With PBEsol, we obtain for RuCoPt2Si8 (space group P4mm, #99) an average volume per atom of 14.7 Å³/atom.
Calculations on HgCdSTe (space group P3m1) with MACE-MPA-0 (machine-learned potential) (remark: without LO-TO splitting) yield a highest-frequency Γ mode without LO–TO splitting of 219 cm⁻¹.
With PBE+D3(BJ), we obtain for Bi2Sb2S3Te3 (space group Cm) (+2% biaxial strain in the (010) plane, other dimensions held) an electron effective mass of 0.18 m_e.
With r2SCAN, we obtain for MoSnSe4 (space group Imma) an average volume per atom of 25.8 Å³/atom.
With LDA, we obtain for WS3 (space group P4/nmm, #129) (at 6 GPa) an average volume per atom of 23.4 Å³/atom.
Calculations on AsSbSe2Te (space group P2/m) with r²SCAN+D3(BJ) (remark: without LO-TO splitting) yield a highest-frequency Γ mode without LO–TO splitting of 213 cm⁻¹.
Calculations on CaIn2 (space group Fd-3m, #227) with PET-OMat-S (machine-learned potential) yield a frequency of the lowest Γ-point optical mode (negative values denote imaginary frequencies) of 30.62 cm⁻¹.
Calculations on IrNi3Ge2Si2 (space group Pm, #6) (+4.5% equibiaxial strain in (100)) with PBEsol yield an average volume per atom of 13.8 Å³/atom.
Calculations on CuGaSSe (space group P3m1, #156) (-0.5% equibiaxial strain in (11-20)) with PET-OMat-S (machine-learned potential) yield an average volume per atom of 21.2 Å³/atom.
With PBEsol, we obtain for InAlPSb (space group P3m1) (+0.75% biaxial strain in the (11-20) plane) a strain energy of 1.039 meV atom⁻¹ and an average in-plane stress (tensile positive) of 0.827 GPa.
Calculations on WTiO4 (space group Cmmm, #65) with PET-OMAD-S (machine-learned potential) (remark: without LO-TO splitting) yield a highest-frequency Γ mode without LO–TO splitting of 693 cm⁻¹.
With non-SCC DFTB (tight binding), we obtain for high quartz (SiO2) (-4.5% axial strain in the [1-100] direction) a strain energy of 9.783 meV atom⁻¹ and a uniaxial tensile stress (negative in compression) of -5.106 GPa.